First-principles data

1. Ba3La2Y2O9 [R3]: DFT-LDA (remark: doubtful: it includes the strain energy of another functional's geometry) formation enthalpy -3.44 eV per atom